According to r2SCAN on HSE06 geometries, Hf on Zr's site next to Ta on Zr's site in monoclinic ZrO2 (space group P21/c) (charge 0, spin 1/2, about C1 symmetry, nucleus: O with 1 Ta at 2.15 Å and 3 Zr at 2.18 to 2.29 Å, 2.15 Å from the atom with the most spin) has a nuclear quadrupole coupling constant of ¹⁷O of -1.10 MHz and a Voronoi atomic spin population ρ of 0.041 electrons. According to HSE06 on r2SCAN geometries, a Zn atom (bonded to 5 O at 2.01 to 2.35 Å) in amorphous indium zinc oxide with an atomic In:Zn ratio of 5:1 (quenched structure 4, no defects) (remark: such values missed their lab check; a learned potential made the glass) has a QCC C_Q for Zn-67 of 28.0 MHz. At the rev-vdW-DF2//r2SCAN+rVV10 level, the removal of one surface atom as H2O(g) on TiO$_2$-terminated tetragonal SrTiO$_3$(001), initially clean, with 5.0 HBr nm⁻² adsorbed (surface area of 1.21 nm² per cell) (remark: not checked against measurements; a rebuilt layer, which a real surface needn't reach; an upper bound) shows a lowest removal energy found among the sites, with any ligands supplied by the surface of 1.19 eV. According to RPBE//rev-vdW-DF2, the bond-breaking step CH$_3$CH(CH$_3$)OH* → CH$_3$C(CH$_3$)OH* + hydrogen adatom on ruthenium (0001) with a preadsorbed CH$_3$ density of 5.9 nm⁻² (in-plane cell area 1.02 nm²) has a TS energy vs. gas-phase reactant of 2.11 eV and a TS energy shift, covered minus clean surface, gas-referenced of 0.97 eV. At the r2SCAN level, an extra Pt atom in amorphous W39Si23N38 (relaxed from the largest voids, mean over sites) (remark: this method missed its lab check; a learned potential made the glass; single hops understate the barrier to diffusion) shows a lowest hopping barrier (single jump) of 1.65 eV and an E$_{sol}$ at the saddle point of the easiest hop, referenced to bulk Pt of 1.81 eV. At the r2SCAN level, a Ga atom (bonded to 4 O; 3.91 Å from the defect) at an O vacancy holding two H (charge +2; as one H on metal and a hydroxyl; the missing O was bonded to 2 Ga and 1 Zn; nearest metals Ga at 1.9 Å, Ga at 2.2 Å, Zn at 2.6 Å, Ga at 3.0 Å and Ga at 3.6 Å) in In-Ga-Zn oxide (amorphous, 1:4:1 metal atomic ratio) (remark: such values missed their lab check; a learned potential made the glass) shows a ⁷¹Ga C_Q of 16.8 MHz and a η$_Q$ of 0.63. At the RPBE on r2SCAN geometries level, K on Al's site in TiAl3 (space group I4/mmm) (the lowest of the inequivalent sites, rich limits set by the pure elements or spontaneous vacancies, ignoring other compounds) (remark: not checked against measurements) shows a solution energy of K under Ti-rich conditions, relative to bulk K of 4.37 eV and a solution energy of K under Al-rich conditions, relative to bulk K of 4.89 eV. At the HSE06 level, a nearest-neighbor $\mathrm{Ga_{Si}}$–$\mathrm{Ga_{Si}}$ pair in 4H-SiC (space group No. 186) (4H polytype, charge -1, spin 1/2, on the hexagonal site of Si and the hexagonal site of Si, about Cs symmetry, nucleus: C with 4 Si at 1.88 to 1.89 Å, 6.15 Å from the atom with the most spin, mean of 2 alike) shows a smallest-magnitude principal value of the ¹³C hyperfine tensor of 2.23 MHz, a principal ¹³C hyperfine coupling constant of intermediate magnitude of 2.30 MHz, a ¹³C hyperfine principal value A$_{zz}$ (largest in magnitude) of 9.62 MHz and a core contribution to A$_{iso}$(¹³C) of -2.67 MHz. According to B2GP-PLYP-D3(BJ)//ωB97X-D3(BJ), the gas-phase dissociative electron attachment e⁻ + ScCl3(NMe3) → ScCl3⁻ + NMe3 (remark: not checked against measurements) has a thermochemical threshold at 0 K of 0.19 eV. At the r2SCAN on HSE06 geometries level, $\mathrm{Ag_{Al}}$ in alpha-Al$_2$O$_3$ (space group No. 167) (charge -1, spin 1/2, about C1 symmetry, nucleus: Al with 6 O at 1.82 to 2.01 Å, 2.83 Å from the atom with the most spin) (remark: the isotropic part lacks core polarization) shows a ²⁷Al isotropic hyperfine coupling constant of -5.65 MHz and an axial part b of the aluminum-27 hyperfine interaction (A∥ = A$_{iso}$ + 2b) of 0.48 MHz. According to r2SCAN, an In atom (bonded to 5 O; 3.18 Å from the defect) at two interstitial H from a split H2 (charge 0; as one H on metal and a hydroxyl; the metals nearest to either H are In at 1.7 Å, Zn at 2.5 Å, Ga at 2.6 Å, In at 2.6 Å and Ga at 3.0 Å) in amorphous In-Ga-Zn oxide (In:Ga:Zn = 2:1:1) (remark: not checked against measurements; a learned potential made the glass; the structure isn't a minimum in HSE06; with the core hole its sign may differ) has an initial-state chemical shift of the In 1s binding energy from its mean in the defect-free film of 0.18 eV and a change in the atom's initial-state In 1s binding energy on introducing the defect of -0.06 eV. According to HSE06, a nearest-neighbor $\mathrm{V_{O}}$–$\mathrm{S_{O}}$ pair in monoclinic Ga$_2$O$_3$ (on O bonded to 3 Ga at 1.91 Å on average and O bonded to 4 Ga at 2.01 Å on average, magnetization 1 μB per cell at charge +3 and 0 μB per cell at charge +2) (remark: one charge is never the lowest (negative U); the same atoms are lower as another defect; the pair isn't bound at some charges; the host also self-traps holes; such energies were too low in their lab check) has a vertical photoionisation energy for hole release from charge state +3 of 1.86 eV. According to r2SCAN + T-matrix, $\mathrm{Nb_{Zn}}$ in ZnO (net charge +3 e) (remark: not checked against measurements; the defect's scattering is probably a little low; a charged defect's resonance can depend on the cell's size; the change in the bonds probably reaches beyond the atoms calculated) has a ν$_{res}$, lowest resonant scattering frequency of phonons, sharp or broad, from phase shifts of 2.0 THz. At the RPBE ΔSCF on r2SCAN+rVV10 geometries level, an F atom (bonded to C; one of 6 alike) of intact adsorbed hexafluorobutadiene on clean RuAl(110) (1.00 nm⁻² coverage) (remark: not checked against measurements; at best metastable, as a reacted form is lower) shows a ΔE$_B$(F 1s) + Φ(adsorbate-free surface), relative to the average over 6 F bonded to C in gaseous C$_4$F$_6$ of -3.72 eV. At the r2SCAN+rVV10 level, a shorted thin-film capacitor of wurtzite-structured Al$_{0.75}$Y$_{0.25}$N(0001) with Zr-terminated ZrN(111) as top and bottom electrodes (8 cation planes in the film, cation-ordered with zigzag chains of the minority species, lattice mismatch taken up by straining the rock-salt ZrN, sharp-interface monodomain model) (remark: the same calculation in HSE06 missed its lab check; carriers spilled into the film in r2SCAN+rVV10, so barriers and fields reflect a pinned band edge, not the interface) shows an electron barrier height for polarization directed away from the interface of -0.48 eV, an electron injection barrier at the electrode to which the polarization points of 1.30 eV, an E$_F$ − E$_V$ at the interface that the polarisation points away from of 3.76 eV and a φ$_{Bp}$ at the interface where P points from the film into the electrode of 1.97 eV. At the r2SCAN level, O bound to the Zr vacancy in cubic ZrN (space group No. 225) (O coordinated by 3 Zr and 4 N) (remark: not checked against measurements; a site further from the vacancy may bind it more) shows an interstitial O–vacancy binding energy without zero-point correction (positive = attractive) of 0.07 eV and an E$_{bind}$(O_i–vacancy) incl. ZPE (attraction positive) of 0.08 eV. According to r2SCAN+rVV10, antimony cluster containing 3 atoms, supported on iridium(111) (unreacted with the surface) (remark: this method missed its lab check) has a relative energy of the upright or heaped isomer with respect to the flat-lying isomer of 3.42 eV. At the HSE06 on r2SCAN geometries level, an O atom (bonded to 3 In; 2.66 Å from the defect) at an O vacancy (charge +2; the missing O was bonded to 4 In and 1 Zn; nearest metals Zn at 2.3 Å, In at 2.4 Å, In at 2.4 Å, In at 2.5 Å and In at 2.8 Å) in amorphous indium zinc oxide with an atomic In:Zn ratio of 2:1 (remark: such values missed their lab check; a learned potential made the glass; includes a lasting rearrangement of the glass) shows an electric quadrupole coupling constant C_Q of the O-17 nucleus of 6.30 MHz. According to HSE06-D3(BJ)//r2SCAN+rVV10 with a CCSD(T) cluster correction, the etch step (*O)SiF2(CH3) + H2O(g) → *OH + SiF2(CH3)(OH)(g) (H2O breaking the last Si-O back bond) on α-cristobalite SiO$_2$ cut along the (101) plane and hydroxylated to 4.9 Q³ Si–OH groups per nm² (simulation cell of 1.63 nm²) (remark: not checked against measurements) has an E$_{ads}$ = E(surface + reactant) − E(surface) − E(reactant) of -0.63 eV, an E(separated products) − E(separated reactants) of 0.44 eV, an E(adsorbed products) − E(separated reactants) of -0.26 eV and an energy required to desorb the volatile reaction product of 0.70 eV. At the r2SCAN-D4//rev-vdW-DF2 level, solid Zn(C18H24N3)2 (C18H24N3 has SMILES CC(C)(C)c1cccc([N-]c2cccc(C(C)(C)C)n2)n1) (molecules packed in space group P21, Z(primitive) = 4) (remark: the same calculation in rev-vdW-DF2 missed its lab check on differences between like compounds) shows a sublimation energy excluding zero-point and thermal contributions of 175.0 kJ/mol, an estimated sublimation enthalpy ΔH$_{sub}$ at 298 K (static ΔE$_{sub}$ − 2RT) of 170.0 kJ/mol and a static sublimation energy (D4 dispersion term only) of 127.8 kJ/mol. According to r2SCAN+rVV10 on rev-vdW-DF2 geometries, an ordered monolayer of the amine C18H39N (R-NH2 → RNH2*, R = octadecyl) on bare CoSi2(111), ending in a Si-Co-Si trilayer (remark: not checked against measurements; a small difference, which magnifies errors; at one density or more, not every molecule is bonded to the surface) has a grafting energy per additional molecule between grafting densities of 3.28 and 4.10 nm⁻² (negative = favourable) of -1.7 eV and a grafting energy per additional molecule between grafting densities of 4.10 and 5.47 nm⁻² (negative = favourable) of 2.2 eV. According to RPBE//rev-vdW-DF2, WO$_2$F on Si-terminated tetragonal WSi$_2$(112) with 4.8 preadsorbed O atoms per nm² (in-plane cell area 1.24 nm²) (remark: the same calculation in rev-vdW-DF2 missed its lab check on clean surfaces; the surface itself rearranges) has an E$_{ads}$ (negative if bound) of -2.95 eV and an adsorption energy difference from the bare surface (positive if weaker) of 0.55 eV. According to rev-vdW-DF2, cyclo[C(CH$_2$CH$_3$)CH$_2$CH$_2$CHCH](ads) on NiAl(100), Al-terminated has an adsorbate net charge from Bader charge analysis of -2.09 e, a work function shift on adsorption at 1 adsorbate per 1.0 nm² of -0.23 eV and a maximum harmonic vibrational wavenumber of the adsorbate of 3001 1/cm. According to r2SCAN+rVV10, a zero-bias junction of FE HfO$_2$(001) (Pca2_1) with Ti-terminated TiN(111) on both sides (8 cation planes thick, rock-salt TiN strained to fit the film, abrupt single-domain model, polarization counted from cubic fluorite, with 1/2 O removed and 1/2 F added for each outermost cation at its top interface, polarized toward the top interface, at the interface that the polarization points toward) (remark: not checked against measurements) has a N$_{contacts}$/A for Hf(film)–Ti(electrode) of 29.3 per nm², a shortest contact distance between film Hf and electrode Ti atoms of 2.82 angstrom and an average Hf(film)–Ti(electrode) bond length of 3.33 angstrom.